Calculated properties

| crystal | symmetry | theory | result |
|---|---|---|---|
| monoclinic Bi₂MoO₄(TeO₃)₂ | C2/c, No. 15 | r²SCAN+rVV10 | EFG Vzz (Bi) -18.6 ×10²¹ V/m²; Bi-site field-gradient asymmetry parameter 0.37; Bi NQCC (absolute value) 190 MHz; highest-frequency Bi NQR line 31.3 MHz; EFG Vzz (Mo) -10.1 ×10²¹ V/m²; Mo-site field-gradient asymmetry parameter 0.66 |
| monoclinic AgCu₂TeS | P2₁/m, No. 11 | r²SCAN | mean net atomic charge of Ag from Bader analysis 0.34 e; mean net atomic charge of Cu from Bader analysis 0.38 e; mean net atomic charge of Te from Bader analysis -0.27 e; mean net atomic charge of S from Bader analysis -0.82 e |